the loss of one Br atom from adsorbed SiBr(CH3)3 to the W(110) surface, leaving Si(CH3)3* and Br* was studied in optB88-vdW//rev-vdW-DF2 (remark: the same calculation in rev-vdW-DF2 missed its lab check), where its forward barrier E_a,fwd, referenced to the adsorbed reactant equals 0.38 eV and its transition-state energy referenced to the vapour-phase reactant equals -0.47 eV.
The reaction PH3(g) + Cl* → PH2* + HCl(g) (exchange with a surface group; the two bonds swap partners) at a surface Ge atom next to Si on Cl-covered Si(001)-2×1 (2.36 nm² cell) was studied in ωB97M-V//r²SCAN+rVV10 (remark: not checked against measurements), where its precursor-state adsorption energy before reaction (negative = bound) equals -0.15 eV, its E_rxn (separated products vs. separated reactants) equals 0.16 eV and its reaction energy ΔE, separated reactants → adsorbed products (before desorption) equals 0.40 eV.
Within HISS, a V_{O} center in monoclinic Ga2O3 (O sublattice position coordinated by 3 Ga atoms, mean separation 1.91 Å, total spin magnetization 0 μB (charge state +2), 1 μB (charge state +1), metastable state of the +2 defect) (remark: one charge is never the lowest (negative U); from an extrapolated curve; such values missed their lab check) is found to have a lattice relaxation energy in charge state +1, starting from the relaxed structure of charge state +2 of 2.08 eV.
the gas-phase ion-pair dissociation e⁻ + ScCl2I → ScClI⁺ + Cl⁻ + e⁻ was studied in B2GP-PLYP-D3(BJ)//ωB97X-D3(BJ) (remark: not checked against measurements), where its thermochemical threshold at 0 K equals 8.66 eV.
Within HSE06 on r²SCAN+rVV10 geometries, the 180° wall between polar domains on the (11-20) plane of wurtzite Zn0.917Ca0.083O (armchair domain wall, single random-alloy snapshot (240 sites)) (remark: not checked against measurements) is found to have a DW energy of 147 mJ/m² and a mean domain-wall motion barrier (rigid planar wall, one step) of 114 mJ/m².
H adatom on Si/Ti-terminated Ti5Si3(0001) was studied in r²SCAN+rVV10//rev-vdW-DF2 (remark: the same calculation in rev-vdW-DF2 missed its lab check; run without spin, with rev-vdW-DF2's change with spin added; the program warned about an electronic state), where its ΔE_f (vs. H2(g)) equals -1.46 eV.
one H2 molecule on free-standing graphene with a 21.8° tilt boundary of pentagons and heptagons was studied in transition-state theory on RPBE-D3(0) on r²SCAN+rVV10 geometries (remark: not checked against measurements; rough, by a factor of ten or more; no tunnelling), where its base-10 logarithm of the membrane-crossing rate per opening in s⁻¹ from the gas phase at 1 bar and 25 °C equals -123.7 and its base-10 logarithm of the membrane-crossing rate per opening in s⁻¹ from the gas phase at 1 bar and 400 °C equals -51.5.
O migration by the interstitial mechanism in MnP-type NiSi in Pnma (path: the lowest for long-range travel along one line) was studied in DFT-PBEsol (remark: a rival form or path lies close; not checked against measurements), where its volume of migration, defined as +∂E_m/∂p equals -0.1 Å^3, its biaxial strain sensitivity of the activation energy for migration, (001) plane, tension positive equals -49 meV/% and its strain sensitivity of the diffusion (migration) barrier, ∂E_m/∂ε, uniaxial stress along [100], tension positive equals -73 meV/%.
Within rev-vdW-DF2, the bond scission of adsorbed Ti(CH2)Cl3 that gives TiCl3* and CH2* on the Al-terminated (110) surface of Al3Ti (remark: this method puts whole depositions too far uphill) is found to have a reaction energy with each species adsorbed separately of 0.08 eV.
Within B2GP-PLYP-D3(BJ)//ωB97X-D3(BJ), the gas-phase dissociative electron attachment e⁻ + HNsBu2 → CH3CH2CHNHCH(CH3)CH2CH3⁻ + CH3 (parent molecule: di-sec-butylamine) (remark: not checked against measurements) is found to have a thermochemical threshold at 0 K of 3.63 eV.
A C atom (bonded to H, N and 2 C; one of 2 alike) of intact adsorbed SiH3(NiPr2) on bare Mo(110) (coverage 0.89 per nm²) was studied in RPBE ΔSCF on r²SCAN+rVV10 geometries (remark: its lab check passed, but had no case like this; at best metastable, as a reacted form is lower), where its binding energy E_b of the carbon 1s level with respect to the Fermi energy after calibration to one experimental line equals 285.76 eV.
tricarbonyl(2,3-dimethylbutadiene)ruthenium adsorbed on Si(100)-(2×1), with one H on each dimer atom (molecular adsorbate, areal density 0.85 nm⁻²) was studied in r²SCAN+rVV10, where its adsorbate charge state from Bader charge analysis (net charge, electron gain negative) equals -0.04 e and its VL shift upon adsorption equals -0.27 eV.
Within PBEsol + Landauer transport, interstitially dissolved carbon at the asymmetric 22° boundary between (10 -9 -1 7) and (5 -11 6 7) facing planes in hcp ruthenium (site no. 85 of 101 in order of increasing energy from a machine-learning potential, 0.84 solutes per nm²) (remark: the same calculation in r2SCAN missed its lab check on pure metals' clean boundaries) is found to have an impurity-induced excess boundary resistance (resistance × area) of 0.046 fΩ m², a resistance-area product of 0.714 fΩ m², an average electron reflection coefficient, incident from the (10 -9 -1 7) grain of 52.4 %, an average electron reflection coefficient, incident from the (5 -11 6 7) grain of 53.6 % and an area-normalised Landauer conductance, G/A of 0.7427 ×10¹⁵ S/m².
Within r²SCAN on r²SCAN+rVV10 geometries, one NH3 molecule in porous methylated silica glass (SiCOH) containing two CH3 groups per three Si (modeled by Si27C18O45H54) (remark: not checked against measurements; the glass is a bond-switching model; in some cells what the saddle joins is unconfirmed, or one of the path's saddles is unconfirmed, so the barrier may be too low, or a lower path may be missing, or the top is approximate, as no saddle converged) is found to have an overall permeation barrier along the optimal minimum-energy path (MEP) through the glass, referenced to the isolated gas species (5-cell median) of -0.12 eV and a migration barrier from the lowest-energy site to the highest saddle point on the most favorable path through the glass, median across 5 simulation cells of 0.17 eV.
A surface Ir atom (bonded to 9 Ir, and to O of the adsorbate; 1.2 Å below the adsorbate-free surface's top heavy atom) beside intact adsorbed EtOH on Ir(111), with a quarter layer of O in fcc hollows (2×2) (coverage 0.98 per nm²) was studied in RPBE ΔSCF on r²SCAN+rVV10 geometries, where its binding energy E_b of the iridium 4f7/2 level with respect to the Fermi energy after calibration to one experimental line equals 60.44 eV and its Ir 4f7/2 binding energy shift relative to the substrate peak equals -0.37 eV.
Within r²SCAN with spin–orbit coupling, CsCl-type AlRh (remark: not checked against measurements) is found to have a ballistic-limit conductance per cross-sectional area, current crossing the (001) plane of 0.465 ×10¹⁵ S/m², a ballistic-limit conductance per cross-sectional area, current crossing the (110) plane of 0.411 ×10¹⁵ S/m², a ballistic-limit conductance per cross-sectional area, current crossing the (111) plane of 0.418 ×10¹⁵ S/m² and a ⟨G/A⟩ in the ballistic limit, averaged over all plane normals of 0.430 ×10¹⁵ S/m².
Within PBE0-D3(BJ)//ωB97X-D3(BJ), the SnF⁻ + NH2 channel of dissociative attachment to SnF(NH2) in the gas phase (remark: not checked against measurements) is found to have a thermochemical threshold at 0 K of 2.10 eV.
Within rev-vdW-DF2, SiClF* dissociation to SiCl* + F* on Si-terminated PtSi(011) (cell axes ordered b < a < c) (remark: this method missed its lab check) is found to have a forward barrier E_a,fwd, referenced to the adsorbed reactant of 0.63 eV.
inward diffusion of N at the Al-terminated RuAl(100) surface (the most weakly bound atom of an adsorbed layer of 9.8 N atoms/nm² (7 per cell), with the others left on the surface, from its most stable site on the surface to that up to 2.15 Å deep) was studied in r²SCAN+rVV10 on rescaled rev-vdW-DF2 geometries (remark: not checked against measurements), where its overall energy barrier without zero-point correction equals 3.58 eV.
(Ga, Cl) co-doped rutile TiO2 with 1 Ga replacing Ti and 1 Cl replacing O in 8 formula units (most stable of the configurations tested, unstressed, monoclinic Cm) was studied in r²SCAN+rVV10 (remark: not checked against measurements), where its effective CN of Ti atoms equals 5.2, its largest titanium shift from the ideal position equals 0.39 angstrom, its largest oxygen shift from the ideal position equals 0.14 angstrom and its largest chlorine shift from the ideal position equals 0.11 angstrom.
Within ωB97M-V//ωB97X-D3(BJ), the OH⁺ + W(OH) + 2e⁻ fragmentation channel of gas-phase W(OH)2 under electron impact (remark: not checked against measurements; a ground state's spin is unsure) is found to have a thermochemical threshold at 0 K of 18.41 eV.
Within DFT-PBEsol, C54-TiSi2 (lattice parameters ordered a < b < c) (remark: not checked against measurements) is found to have a Fermi surface area (both spin channels included) of 25.2 Å⁻², a mean Fermi velocity v_F of 6.56 ×10⁵ m/s and a density of states at the Fermi level of 0.376 states/(eV atom).
Within r²SCAN+rVV10, ZrO2:Sr (Pca2₁, 3.12% cation-site substitution, 1.56% of O sites vacant for charge balance) (0 GPa, one Zr31SrO63 quasirandom supercell, spatially uniform +P to −P switching, cross-plane oxygen motion through Pbcm) (remark: this method missed its lab check; real films switch at far lower fields) is found to have an intrinsic E_c from the steepest slope of the path (forward) of 14.5 MV/cm and an intrinsic coercive field for backward switching, from the steepest slope of the energy path of 14.5 MV/cm.
A V_{As} center in zinc-blende GaAs (charge +2, spin 1/2, about C3v symmetry, nucleus: Ga with 4 As at 2.45 to 2.46 Å, 7.83 Å from the atom with the most spin, mean of 6 alike) was studied in hybrid DFT (HSE06) (remark: this charge is never the stable one), where its site spin magnetisation (Voronoi-cell integration) equals 0.002 electrons, its PAW-sphere s spin population of the atom equals 0.001 electrons and its p-projected spin magnetization within the atom's PAW sphere equals 0.001 electrons.